crystal, space group, theory, incompressibility [GPa], experiment
tungsten disulfide, Pa3̄, rev-vdW-DF2, 154, WS2 (P63/mmc): bulk modulus = 61 GPa
WZrC, P3m1, DFT-PBEsol, 231, -